Computed values

At the hybrid DFT (HSE06) level, L12 AuAg3 (Pm-3m) shows a calculated band-gap energy of 0.00 eV.
At the DFT (LDA) level, BiO₂ (bismuth tetroxide) (#15) (uniaxial [001] strain of +3%) shows a calculated band-gap energy of 1.08 eV. Measurements on unstrained BiO2 (monoclinic, C2/c) find an optical gap of 2.0 eV (powder, UV-Vis diffuse reflectance).
At the r²SCAN+SOC level, KAgRbIrH₆ (#216) shows an atomic volume of 13.7 Å3/atom.
At the optB86b-vdW level, Ni4Sn5Ge3 (P-43m) (+2.4% uniaxial strain along [001]) shows an atomic volume of 18.9 Å3/atom.
At the PET-OMat-S (machine-learned potential) level, Y₄GaAs₅ (#44) (remark: without LO-TO splitting) shows an ω_max(Γ) of 221 1/cm.
At the HISS level, ordered Mg₀.₂₅Cd₀.₇₅S (#160) (-4.5% biaxial (101̄0) strain at constant perpendicular cell length) shows a calculated direct band gap of 3.100 eV, a strain-induced change in total energy of 48.05 meV/atom and a mean in-plane stress (negative in compression) of -7.616 GPa.
According to HSEsol, ZrAgIn (F-43m) has a polycrystalline shear modulus in the Voigt-Reuss-Hill approximation of 49.84 GPa, a Hill Young's modulus EH of 129.6 GPa, a C11 of 160.8 GPa, a C12 of 81.79 GPa, a C44 of 58.22 GPa and a Poisson's ratio νH in the Hill approximation of 0.300.
According to hybrid DFT (HSE06), LiSr₂AuO₄ (#123) has an elastic-constant Debye temperature TD of 369.1 K.
At the hybrid DFT (HSE06) level, Au₂In₃Ag (#115) shows a lowest zone-center optical phonon frequency (negative if imaginary) of 45.88 1/cm.
According to DFT (r2SCAN), RbLuTe₂ (#166) has a ρ of 5.901 g/cm3, a mean nearest-neighbour (NN) spacing of 3.203 Å, a unit cell dimension a of 4.443 Å, a unit-cell edge length c of 25.46 Å and an avg. NN distance at the Rb site (6 neighbors) of 3.637 Å.
At the DFT (PBEsol) level, ordered Ba₀.₂₅Sr₀.₇₅ClF (#107) shows an enthalpy of formation of -3.18 eV per atom.
According to DFT (r2SCAN), Sn3C (R-3m) has a calculated band-gap energy of 0.00 eV.